Computed values

crystal & system & theory & H-As bond distance at the defect in the 64-site cell with one k-point [Å] \\
\hline
gallium(III) arsenide & zinc–hydrogen defect pair ($\mathrm{Zn_{Ga}}$–$\mathrm{H_{i}}$), C3v-symmetric defect, net charge 0 & RPBE at r²SCAN's lattice & 1.533 \\